aqueous deprotonation step [TeOF4(OH)]⁻ → [TeO2F4]²⁻ + H⁺ by r2SCAN-D4/SMD//B3LYP-D4 with no outer waters and a literature proton hydration energy (remark: the same calculation in ωB97M-V/SMD missed its lab check; the method's mean absolute error on like measurements is 4.0 log units) => pKa value at 25 °C 7.8
loss of H⁺ from [VOF2(HF)(H2O)2]⁺ to give [VOF3(H2O)2] in water by ωB97M-V/C-PCM//B3LYP-D4 with no outer waters and a literature proton hydration energy (remark: the same calculation in ωB97M-V/SMD missed its lab check) => pKa value at 25 °C -24.6
acid-base equilibrium [SbF(OH)3]⁻ + H2O ⇌ H⁺ + [SbF(OH)4]²⁻ in water by LC-ωPBE-D3(BJ)/SMD//B3LYP-D4 with no outer waters and a literature proton hydration energy (remark: the same calculation in ωB97M-V/SMD missed its lab check; the method's mean absolute error on like measurements is 4.1 log units) => pKa value at 25 °C 27.6
acid dissociation [Ni(C3H4N2)(H2O)5]²⁺ ⇌ [Ni(C3H4N2)(OH)(H2O)4]⁺ + H⁺ in water, ligand, in any protonation state: pyrazole by PBE0-D3(BJ)/SMD//B3LYP-D4 with no outer waters and a literature proton hydration energy (remark: the same calculation in ωB97M-V/SMD missed its lab check; the method's mean absolute error on like measurements is 4.1 log units) => pKa value at 25 °C 11.1
the aqueous equilibrium [SbCl(OH)5]⁻ ⇌ [SbOCl(OH)4]²⁻ + H⁺ by r2SCAN-D4/SMD//B3LYP-D4 with 12 explicit outer waters (remark: the same calculation in ωB97M-V/SMD missed its lab check; the method's mean absolute error on like measurements is 2.6 log units) => pKa value at 25 °C 10.4
acid dissociation [Ag(HSO4)(H2O)3] ⇌ [Ag(SO4)(H2O)3]⁻ + H⁺ in water, ligand, in any protonation state: sulfate by r2SCAN-D4/SMD//B3LYP-D4 with 12 explicit outer waters (remark: the same calculation in ωB97M-V/SMD missed its lab check; the method's mean absolute error on like measurements is 2.6 log units) => pKa value at 25 °C 1.0
acid dissociation [Pd(C3H4N2)(H2O)3]²⁺ ⇌ [Pd(C3H4N2)(OH)(H2O)2]⁺ + H⁺ in water, ligand, in any protonation state: imidazole by ωB97M-V/SMD//B3LYP-D4 with 12 explicit outer waters (remark: this method missed its lab check; the method's mean absolute error on like measurements is 1.6 log units; a structure keeps a stray imaginary mode) => pKa value at 25 °C 4.6, standard free energy of reaction (ΔG°_r, 25 °C) 26.4 kJ/mol
acid dissociation CH6N⁺ ⇌ CH5N + H⁺ in water, ligand, in any protonation state: methylamine by r2SCAN-D4/SMD//B3LYP-D4 with no outer waters and a literature proton hydration energy (remark: the same calculation in ωB97M-V/SMD missed its lab check; the method's mean absolute error on like measurements is 3.4 log units) => pKa value at 25 °C 9.7